DFT results

At the HSE06 hybrid DFT level, an N dangling bond (backed by two Si) with added H near the interface of SiO2 on Si3N4 (distance from interface 2 into the amorphous Si3N4: 2.9 Å) (remark: one site in one model) shows a total spin magnetic moment (q = 0) of 0.00 Bohr magnetons.
According to HSE06 hybrid DFT, an O vacancy with added Se near the interface of amorphous Al2O3 on amorphous InGaZnO4 (0.6 Å into the amorphous Al2O3 from interface 1) (remark: one site in one model; the passivant doesn't stay bonded at the defect; its depth differs with its charge) has a total spin magnetic moment (q = +4) of 0.00 Bohr magnetons, a minimum bond length at the Se atom (Se–O bond), charge state +4 of 1.758 Å and a net atomic charge on the Se atom from IAO population analysis, charge state +4 of 0.86 e.
At the HSE06 hybrid DFT level, near-interface O vacancy in SiO2/Si(110) (at a depth of 3.4 Å in amorphous SiO2 from interface 2, 2-fold coordinated by Si) (remark: one site in one model) shows a total spin magnetic moment (q = +1) of 1 Bohr magnetons, a shortest Si···Si separation across the vacancy, charge state +1 of 4.05 Å and a Hirshfeld spin moment of the Si atom carrying the most spin, charge state +1 of 0.65 Bohr magnetons.
At the HSE06 hybrid DFT level, interstitial H near the interface of Al2O3 on GaN(0001) (3.7 Å into the amorphous Al2O3 from interface 1, the Ga face, (0001), of GaN against Al2O3, bonded to 1 O at charge +1, bonded to 1 Al at charge -1) (remark: one site in one model; its depth differs with its charge) shows a total spin magnetic moment (q = +1) of 0.00 Bohr magnetons, a minimum bond length at the H atom (H–O bond), charge state +1 of 0.968 Å and a net atomic charge on the H atom from IAO population analysis, charge state +1 of 0.41 e.
At the HSE06 hybrid DFT level, an adatom of Co on free-standing monolayer 2H-WS2 (remark: the spin is unsure; such sites, shapes and spins missed their lab check) shows a spin magnetic moment per supercell, charge state 0 of 3 Bohr magnetons.
According to HSE06 hybrid DFT, Ni substituting for Te in free-standing monolayer 2H-MoTe2 (remark: such sites, shapes and spins missed their lab check) has a spin magnetic moment per supercell, charge state +1 of 1 Bohr magnetons, a distance from Ni to the nearest Mo atom, charge state q = +1 of 2.61 Å, a net atomic charge of Ni from Bader analysis, charge state +1 of 0.04 e, a distance from Ni to the nearest Mo atom, charge state q = 0 of 2.55 Å, a net atomic charge of Ni from Bader analysis, charge state 0 of 0.02 e and a spin magnetic moment per supercell, charge state -1 of 3 Bohr magnetons.
According to HSE06 hybrid DFT, an O vacancy with added 2 H near the interface of amorphous Al2O3 on amorphous InGaZn4O7 (5.2 Å into the amorphous Al2O3 from interface 1) (remark: one site in one model; the passivant doesn't stay bonded at the defect) has a total spin magnetic moment (q = +4) of 0.00 Bohr magnetons.
According to HSE06 hybrid DFT, interstitial C near the interface of SiO2 on 4H-SiC(11-20) (4.7 Å into the amorphous SiO2 from interface 1, bonded to 2 O + 1 Si at charge +2, bonded to 1 O + 2 Si at charge -2) (remark: one site in one model) has a total spin magnetic moment (q = 0) of 0.00 Bohr magnetons, a minimum bond length at the C atom (C–O bond), charge state 0 of 1.22 Å and a net atomic charge on the C atom from IAO population analysis, charge state 0 of -0.22 e.
At the HSE06 hybrid DFT level, 2H-MoSe2 (monolayer, free-standing), defect: CH_Se (remark: such sites, shapes and spins missed their lab check) shows a spin magnetic moment per supercell, charge state 0 of 1 Bohr magnetons and a spin magnetic moment per supercell, charge state -1 of 0.0 Bohr magnetons.
According to HSE06 hybrid DFT, an O vacancy–N complex near the amorphous Al2O3/bixbyite In2O3(001) interface (located in bixbyite-type In2O3 at a distance of 2.4 Å from interface 1) (remark: one site in one model) has a total spin magnetic moment (q = +3) of 2 Bohr magnetons, a minimum bond length at the N atom (N–O bond), charge state +3 of 1.24 Å, a net atomic charge on the N atom from IAO population analysis, charge state +3 of -0.11 e and a Hirshfeld spin moment of the N atom carrying the most spin, charge state +3 of 1.07 Bohr magnetons.
At the HSE06 hybrid DFT level, interstitial H near the interface of amorphous Al2O3 on amorphous SiO2 (3.6 Å into the amorphous SiO2 from interface 2, bonded to 1 O at charge +1, bonded to 1 Si at charge -1) (remark: one site in one model) shows a total spin magnetic moment (q = -1) of 0.00 Bohr magnetons, a minimum bond length at the H atom (H–Si bond), charge state -1 of 1.476 Å and a net atomic charge on the H atom from IAO population analysis, charge state -1 of -0.21 e.
According to HSE06 hybrid DFT, a Si dangling bond (backed by two Ge and one Si) with added F near the interface of HfO2/SiO2 on Si0.75Ge0.25(001) strained to Si (0.6 Å into the Si0.75Ge0.25 from interface 4, lower (001) face of Si0.75Ge0.25 against SiO2) (remark: one site in one model) has a total spin magnetic moment (q = 0) of 0.00 Bohr magnetons, a minimum bond length at the F atom (F–Si bond), charge state 0 of 1.611 Å and a net atomic charge on the F atom from IAO population analysis, charge state 0 of -0.53 e.
According to HSE06 hybrid DFT, V_O with NH added, near the amorphous SiO2/amorphous InGaZnO4 interface (distance from interface 1 into the amorphous InGaZnO4: 6.4 Å) (remark: one site in one model) has a total spin magnetic moment (q = 0) of 0.00 Bohr magnetons.
According to HSE06 hybrid DFT, interstitial H near the interface of Si4O5N2 on Si(001) (1.3 Å into the Si from interface 1, bonded to 1 Si at charge +1, bonded to 1 Si at charge -1) (remark: one site in one model) has a total spin magnetic moment (q = 0) of 1 Bohr magnetons, a minimum bond length at the H atom (H–Si bond), charge state 0 of 1.497 Å, a net atomic charge on the H atom from IAO population analysis, charge state 0 of -0.15 e and a Hirshfeld spin moment of the Si atom carrying the most spin, charge state 0 of 0.41 Bohr magnetons.
At the HSE06 hybrid DFT level, an O vacancy near the interface of monoclinic HfO2(001) on amorphous SiO2 (0.5 Å into the monoclinic HfO2 from interface 2, at a site bonded to 2 Hf + 1 Si) (remark: one site in one model) shows a total spin magnetic moment (q = +1) of 1 Bohr magnetons, a shortest Hf···Hf separation across the vacancy, charge state +1 of 4.58 Å and a Hirshfeld spin moment of the Si atom carrying the most spin, charge state +1 of 0.69 Bohr magnetons.
At the HSE06 hybrid DFT level, near-interface oxygen vacancy in a-HfO2/a-InGa3Zn2O8 (z = 0.1 Å into a-HfO2 (z = 0 at interface 2), bonding neighbors: 2 Hf, 1 In, 1 Zn) (remark: one site in one model) shows a total spin magnetic moment (q = +1) of 1 Bohr magnetons, a shortest Zn-In distance across the vacancy in charge state +1 of 2.90 Å and a Hirshfeld spin moment of the In atom carrying the most spin, charge state +1 of 0.35 Bohr magnetons.